* the reaction Rh(MeCp)(chd)* → Rh(cyclo[CH2CHCHCHCHCH])(MeCp)* + H* on Rh(111) precovered with 7.6 O per nm², 1.57 nm² cell, chd: 1,3-cyclohexadiene: harmonic transition-state theory on r2SCAN+rVV10//rev-vdW-DF2 (remark: the same calculation in rev-vdW-DF2 missed its lab check on clean surfaces' barriers; includes a transfer of charge that depends on the cell, and is probably overstated; the layer has a lower arrangement that the search missed; the layer rearranges into a higher form than its reference, and a lower one may exist; the search may have missed a lower arrangement of the layer; the slab's lower magnetic state isn't used; may be too fast, as any rise to the separated fragments isn't counted) log10(k<sub>f</sub>/s⁻¹) at 200 °C 7.7, log10(k<sub>f</sub>/s⁻¹) at 300 °C 8.5, log10(k<sub>f</sub>/s⁻¹) at 400 °C 9.1
* the reaction MoO2I2* → MoOI2* + O* on Mo(110) precovered with 14.3 Al per nm², 1.12 nm² cell: harmonic transition-state theory on RPBE//rev-vdW-DF2 (remark: it may split as it lands; may be too fast, as any rise to the separated fragments isn't counted) log10(k<sub>f</sub>/s⁻¹) at 200 °C 8.3, log10(k<sub>f</sub>/s⁻¹) at 300 °C 9.1, log10(k<sub>f</sub>/s⁻¹) at 400 °C 9.6
* Ir(CH<sub>2</sub>CHCH<sub>2</sub>)(CO)<sub>3</sub>* → Ir(CH<sub>2</sub>CHCH<sub>2</sub>)(CO)<sub>2</sub>* + CO* on Ir(111) precovered with 7.4 O atoms/nm², 1.61 nm² cell: harmonic transition-state theory on RPBE//rev-vdW-DF2 (remark: a ligand is bound by another atom than usual; an adsorbed state may be short-lived; may be too fast, as any rise to the separated fragments isn't counted) log10(k<sub>f</sub>/s⁻¹) at 200 °C 12.7, log10(k<sub>f</sub>/s⁻¹) at 300 °C 12.8, log10(k<sub>f</sub>/s⁻¹) at 400 °C 12.8
* reaction Al(dmap)(CH3)2* → Al(CH3)2* + dmap* on Al/Cu-terminated η2-CuAl(001) (axes b < c < a), dmap: 1-dimethylamino-2-propoxide: harmonic transition-state theory on optB88-vdW//rev-vdW-DF2 (remark: the same calculation in rev-vdW-DF2 missed its lab check on barriers; the barrier may be too low, as DFT didn't follow the whole path) log10(k<sub>f</sub>/s⁻¹) at 200 °C 2.9, log10(k<sub>f</sub>/s⁻¹) at 300 °C 4.7, log10(k<sub>f</sub>/s⁻¹) at 400 °C 6.0, lg(k<sub>rev</sub>/s⁻¹) at 300 °C, site-normalised, unit coverages 6.0, log₁₀ of the surface reaction probability per collision from the gas phase at 300 °C 0.0
* bond-breaking step that turns adsorbed CH<sub>3</sub>CH(CH<sub>3</sub>)CH<sub>3</sub> into adsorbed CH<sub>3</sub>C(CH<sub>3</sub>)CH<sub>3</sub> plus hydrogen adatom on Al/Ru-terminated RuAl(110): harmonic transition-state theory on RPBE//rev-vdW-DF2 (remark: the reactant is unbound in this method, so this means little) log10(k<sub>f</sub>/s⁻¹) at 200 °C 0.9, log10(k<sub>f</sub>/s⁻¹) at 300 °C 2.9, log10(k<sub>f</sub>/s⁻¹) at 400 °C 4.3
* the reaction CH3OH* → CH3O* + H* on Ru(10-15) precovered with 1.2 chd per nm², 1.69 nm² cell, chd: 1,3-cyclohexadiene: harmonic transition-state theory on rev-vdW-DF2 (remark: this method missed its lab check on clean surfaces' barriers) log10(k<sub>f</sub>/s⁻¹) at 200 °C 9.0, log10(k<sub>f</sub>/s⁻¹) at 300 °C 9.7, log10(k<sub>f</sub>/s⁻¹) at 400 °C 10.2, lg(k<sub>rev</sub>/s⁻¹) at 300 °C, site-normalised, unit coverages 1.1
* reaction Al(EtCp)Cl* → Al(EtCp)* + Cl* on Al/Co-terminated CoAl(110): harmonic transition-state theory on optB88-vdW//rev-vdW-DF2 (remark: the same calculation in rev-vdW-DF2 missed its lab check on barriers; an adsorbate's ring lies on the surface, and has nearly left its metal; the barrier may be too low, as DFT didn't follow the whole path) log10(k<sub>f</sub>/s⁻¹) at 200 °C 2.6, log10(k<sub>f</sub>/s⁻¹) at 300 °C 4.3, log10(k<sub>f</sub>/s⁻¹) at 400 °C 5.5
* elementary step N<sub>2</sub>H<sub>4</sub>* + Br* → NH<sub>2</sub>NH* + HBr* on Hf/N-terminated HfN(100): harmonic transition-state theory on RPBE//rev-vdW-DF2 (remark: freeing the products takes more than this barrier; the path's real top is probably higher; probably too high; only an estimate, as no saddle converged; a reactant or product has no intact minimum) log10 of the forward rate constant in site⁻¹ s⁻¹ at 200 °C and unit coverages -2.4, log10 of the forward rate constant in site⁻¹ s⁻¹ at 300 °C and unit coverages 0.6, log10 of the forward rate constant in site⁻¹ s⁻¹ at 400 °C and unit coverages 2.7
* the reaction Co(CO)3* → Co(CO)2* + CO* on Si-terminated CoSi2(111): harmonic transition-state theory on r2SCAN+rVV10//rev-vdW-DF2 (remark: the same calculation in rev-vdW-DF2 missed its lab check on barriers; the barrier may be far too high, as the top wasn't joined to the reactant; no saddle, as the path falls straight to the products) log10(k<sub>f</sub>/s⁻¹) at 200 °C 10.1, log10(k<sub>f</sub>/s⁻¹) at 300 °C 10.5, log10(k<sub>f</sub>/s⁻¹) at 400 °C 10.8, lg(k<sub>rev</sub>/s⁻¹) at 300 °C, site-normalised, unit coverages -1.2
* C2_ads → 2 C<sub>ads</sub> on NiAl(100) (Al-term.): harmonic transition-state theory on rev-vdW-DF2 (remark: this method missed its lab check on barriers; the saddle has no imaginary mode on a rigid slab) log10(k<sub>f</sub>/s⁻¹) at 200 °C -8.1, log10(k<sub>f</sub>/s⁻¹) at 300 °C -4.4, log10(k<sub>f</sub>/s⁻¹) at 400 °C -1.7, lg(k<sub>rev</sub>/s⁻¹) at 300 °C, site-normalised, unit coverages -14.0
* reaction Mo(C6H6)2* → Mo(cyclo[CCHCHCHCHCH])(C6H6)* + H* on Si-terminated tetragonal MoSi2(112) precovered with 1.2 C6H6 per nm², 1.65 nm² cell: harmonic transition-state theory on RPBE//rev-vdW-DF2 (remark: an adsorbed state may be short-lived; may be too fast, as any rise to the separated fragments isn't counted; the reactant is unbound in this method, so this means little) log10(k<sub>f</sub>/s⁻¹) at 200 °C 0.0, log10(k<sub>f</sub>/s⁻¹) at 300 °C 2.1, log10(k<sub>f</sub>/s⁻¹) at 400 °C 3.6
* reaction Ti(CH3)2Cp2* + H* → Ti(CH3)Cp2* + CH4* on Si/Ti-terminated C54-TiSi2(131) (axes a < b < c): harmonic transition-state theory on r2SCAN+rVV10//rev-vdW-DF2 (remark: the same calculation in rev-vdW-DF2 missed its lab check on barriers; only an estimate, as no saddle converged) log10 of the forward rate constant in site⁻¹ s⁻¹ at 200 °C and unit coverages 5.4, log10 of the forward rate constant in site⁻¹ s⁻¹ at 300 °C and unit coverages 7.0, log10 of the forward rate constant in site⁻¹ s⁻¹ at 400 °C and unit coverages 8.2
* reaction Ni(dmap)2* → Ni(CH3N(CH3)CHCH(CH3)O)(dmap)* + H* on Ni/Si-terminated NiSi(111) precovered with 1.3 dmap per nm², 1.54 nm² cell, dmap: 1-dimethylamino-2-propoxide: harmonic transition-state theory on r2SCAN+rVV10//rev-vdW-DF2 (remark: the same calculation in rev-vdW-DF2 missed its lab check on clean surfaces' barriers; may be too fast, as any rise to the separated fragments isn't counted; further bonds break past the saddle) log10(k<sub>f</sub>/s⁻¹) at 200 °C -4.0, log10(k<sub>f</sub>/s⁻¹) at 300 °C -0.9, log10(k<sub>f</sub>/s⁻¹) at 400 °C 1.3, log10 of the reactive sticking probability at 300 °C, assuming no blocking by the layer 0.0
* decomposition of adsorbed Si(CH<sub>3</sub>)<sub>3</sub>(OC(CH<sub>3</sub>)(CHC(CH<sub>3</sub>)(O))) to adsorbed Si(CH<sub>3</sub>)<sub>2</sub>(OC(CH<sub>3</sub>)(CHC(CH<sub>3</sub>)(O))) and adsorbed CH<sub>3</sub> on Co(0001): harmonic transition-state theory on optB88-vdW//rev-vdW-DF2 (remark: the same calculation in rev-vdW-DF2 missed its lab check on barriers; DFT didn't follow the whole path) log10(k<sub>f</sub>/s⁻¹) at 200 °C -1.4, log10(k<sub>f</sub>/s⁻¹) at 300 °C 0.9, log10(k<sub>f</sub>/s⁻¹) at 400 °C 2.6, lg(k<sub>rev</sub>/s⁻¹) at 300 °C, site-normalised, unit coverages 0.4, log₁₀ of the surface reaction probability per collision from the gas phase at 300 °C -2.6
* the reaction MoF5* → MoF4* + F* on Si-terminated Mo3Si(110) precovered with 17.7 Mo per nm², 1.35 nm² cell: harmonic transition-state theory on optB88-vdW//rev-vdW-DF2 (remark: the same calculation in rev-vdW-DF2 missed its lab check on clean surfaces' barriers; an adsorbed state may be short-lived; it may split as it lands; may be too fast, as any rise to the separated fragments isn't counted; further bonds break past the saddle) log10(k<sub>f</sub>/s⁻¹) at 200 °C 12.4, log10(k<sub>f</sub>/s⁻¹) at 300 °C 12.4, log10(k<sub>f</sub>/s⁻¹) at 400 °C 12.5
* cleavage of CH<sub>2</sub>CHC* into CHCHC* + H* on a D0₂₃ ZrAl<sub>3</sub>(110) slab terminated by Al: harmonic transition-state theory on r2SCAN+rVV10//rev-vdW-DF2 (remark: the same calculation in rev-vdW-DF2 missed its lab check on barriers) log10(k<sub>f</sub>/s⁻¹) at 200 °C -0.6, log10(k<sub>f</sub>/s⁻¹) at 300 °C 1.8, log10(k<sub>f</sub>/s⁻¹) at 400 °C 3.4, lg(k<sub>rev</sub>/s⁻¹) at 300 °C, site-normalised, unit coverages 0.9